Within rev-vdW-DF2, Zn substituting for one Si atom in the top layer of Si/Ti-terminated TiSi(210) (axis convention b < c < a) is found to have a Zn height above the topmost atoms of the clean surface of 0.10 Å, a Zn displacement from the ideal lattice site of 0.11 Å, a distance between Zn and the closest Si atom of 2.44 Å, a distance between Zn and the closest Ti atom of 2.61 Å, an atoms-in-molecules (AIM) charge of zinc of -0.73 e and a maximum host-atom displacement Δr_max of 0.09 Å. Within rev-vdW-DF2, the Si/Ti-terminated C54-TiSi2(131) surface with one top-plane Si atom replaced by Zn (indexed with a < b < c) is found to have a Zn height above the topmost atoms of the clean surface of 0.38 Å, a Zn displacement from the ideal lattice site of 0.39 Å, a distance between Zn and the closest Ti atom of 2.65 Å, a distance between Zn and the closest Si atom of 2.68 Å, an atoms-in-molecules (AIM) charge of zinc of -0.28 e and a maximum host-atom displacement Δr_max of 0.08 Å.